[ωB97X-D3(BJ)] gas-phase oxidative addition TaHCp2 + N2H4 → TaH(NH2)2Cp2: partial charge on the product's tantalum atom (Hirshfeld scheme) = 0.50 e